First-principles data

[r2SCAN] RbPO₃ in P2₁/c, monoclinic: incompressibility = 29 GPa, shear modulus G = 15 GPa, Young's modulus E = 38 GPa